PET-OMAD-S (machine-learned potential) predicts that a neutral vacant titanium site (VTi) (13-fold site) in Al2 P1 Ti6 in P-62m (54-atom cell, from the pure elements) has an E_f of 2.66 eV.

DFT-LDA predicts that a neutral Li interstitial in Li2SrSnSe4 in I-42m (32-atom cell, from the pure elements) (remark: doubtful: it includes the strain energy of another functional's geometry) has an E_f of -0.40 eV.

HSE predicts that a neutral Ba-on-Sr antisite in BaSr2S3 in P-3m1 (24-atom cell, from the pure elements) (remark: doubtful: it includes the strain energy of another functional's geometry) has an E_f of 0.12 eV.

r²SCAN gives a neutral C interstitial in TaIr7 in Fm-3m (32-atom cell, Ta-rich) (remark: doubtful) an E_f of 2.09 eV.

GGA-PBEsol gives a neutral silver-on-indium antisite defect (AgIn) (4-fold site) in Ag4 Al1 In3 Sr2 in P-4m2 (30-atom cell, from the pure elements) an E_f of 0.53 eV.

MACE-MPA-0 (machine-learned potential) predicts that a neutral germanium interstitial (Ge_{i}) in Ge2 Hf1 Ni1 in P4/nmm (32-atom cell, from the pure elements) has an E_f of 2.84 eV.

SevenNet-0 (machine-learned potential) predicts that a neutral vacant silicon site (VSi) in Sc4 Se3 Si1 in I4/mmm (32-atom cell, from the pure elements) has an E_f of 2.47 eV.

r²SCAN predicts that a neutral vacant gallium site (VGa) (next to 2 Fe and 9 Ga) in Fe1 Ga12 Mn1 in Amm2 (28-atom cell, from the pure elements) has an E_f of 0.17 eV.

r²SCAN predicts that a neutral O vacancy (next to 1 Si) in Cd4GeSiO8 in P2/m (28-atom cell, from the pure elements) has an E_f of 4.31 eV.

r2SCAN+SOC gives a neutral vacant yttrium site (VY) (next to 3 As, 1 S and 2 Te) in As3 S2 Te1 Y6 in C2/m (36-atom cell, from the pure elements) (remark: doubtful: it includes the strain energy of another functional's geometry) an E_f of 2.27 eV.

HSE gives a neutral vacant fluorine site (VF) (12-fold site) in beta-Na2ThF6 (27-atom cell, from the pure elements) (remark: doubtful: it includes the strain energy of another functional's geometry) an E_f of 6.58 eV.

WC gives a neutral Al-on-Fe antisite in CaFe2Al3 in Cmcm (24-atom cell, from the pure elements) (remark: doubtful: it includes the strain energy of another functional's geometry) an E_f of -0.17 eV.

r²SCAN gives a neutral Co vacancy in CoPtSi in F-43m (24-atom cell, from the pure elements) an E_f of 0.85 eV.

PET-OMat-S (machine-learned potential) predicts that a neutral silver-on-copper antisite defect (AgCu) in Ag1 Cu2 Pd3 in P4/mmm (24-atom cell, from the pure elements) has an E_f of 0.48 eV.

GGA-PBEsol gives a neutral Pd vacancy in PdCuSn4 in Fmmm (24-atom cell, from the pure elements) an E_f of 1.27 eV.

SevenNet-0 (machine-learned potential) predicts that a neutral Mo-on-Al antisite (next to 6 Al, 3 Mo and 3 Nb) in Nb2MoAlC2 in P3m1 (48-atom cell, from the pure elements) has an E_f of 0.94 eV.

GGA-PBEsol gives a neutral iron-on-gallium antisite defect (FeGa) (site 2 of 3) in Fe6 Ga6 Y1 in Immm (26-atom cell, from the pure elements) an E_f of 1.10 eV.

MACE-MPA-0 (machine-learned potential) predicts that a neutral vacant silver site (VAg) in Ag2 Ca1 F8 Zn1 in C2/m (24-atom cell, from the pure elements) has an E_f of 2.73 eV.

DFT-LDA predicts that a neutral vacant yttrium site (VY) (site 2 of 2) in In1 N4 Sc1 Y2 in Pmm2 (32-atom cell, from the pure elements) (remark: doubtful: it includes the strain energy of another functional's geometry) has an E_f of 9.16 eV.

r²SCAN gives a neutral vacant barium site (VBa) in Ag1 Ba1 Sn1 in P4/nmm (24-atom cell, from the pure elements) an E_f of 2.90 eV.

GGA-PBEsol predicts that a neutral Mo-on-Ta antisite in Ta2MoN3 in P-6m2 (24-atom cell, from the pure elements) has an E_f of 1.42 eV.

MACE-MPA-0 (machine-learned potential) predicts that a neutral vacant cadmium site (VCd) in aluminate sodalite Cd4Al6O12S (46-atom cell, from the pure elements) has an E_f of 3.09 eV.

r²SCAN predicts that a neutral Ga-on-P antisite (next to 1 Ga and 3 In) in InGa2P3 in Pmn21 (24-atom cell, from the pure elements) has an E_f of 2.42 eV.

HSE gives neutral interstitial hydrogen (H_{i}) in Al2 Y3 in P4/mbm (30-atom cell, Al-rich) (remark: doubtful: it includes the strain energy of another functional's geometry) an E_f of -0.99 eV.

GGA-PBEsol gives a neutral Y vacancy (next to 3 Ga and 5 Zn) in Y4Zn3Ga in R-3m (32-atom cell, from the pure elements) an E_f of 2.36 eV.

r2SCAN+D3(BJ) gives a neutral Zr vacancy (site 1 of 2) in ZrS2 in C2/m (36-atom cell, S-rich) an E_f of 3.22 eV.

HSE gives a neutral Nb-on-Al antisite (site 2 of 4) in Hf3NbAl8 in R3m (48-atom cell, from the pure elements) (remark: doubtful: it includes the strain energy of another functional's geometry) an E_f of 0.33 eV.

r2SCAN-L predicts that a neutral vacant silver site (VAg) in Ag2 Mg5 Zn1 in Pbam (32-atom cell, from the pure elements) (remark: doubtful: it includes the strain energy of another functional's geometry) has an E_f of 0.71 eV.

HSE predicts that a neutral vacant tellurium site (VTe) (next to 3 Cd and 1 Hg) in Cd1 Hg1 S1 Te1 in R3m (32-atom cell, from the pure elements) (remark: doubtful: it includes the strain energy of another functional's geometry) has an E_f of 1.56 eV.

rSCAN predicts that a neutral Li interstitial in Ba3TiFe2O9 in P-3m1 (30-atom cell, from the pure elements) (remark: doubtful: it includes the strain energy of another functional's geometry) has an E_f of -1.21 eV.

r²SCAN gives a neutral vacant scandium site (VSc) (site 3 of 3) in S5 Sc5 Si1 in C2/m (44-atom cell, from the pure elements) an E_f of 4.38 eV.

r²SCAN gives a neutral vacant zirconium site (VZr) (site 1 of 2) in Mg1 Pd12 Zr3 in P4/mmm (32-atom cell, from the pure elements) an E_f of 4.78 eV.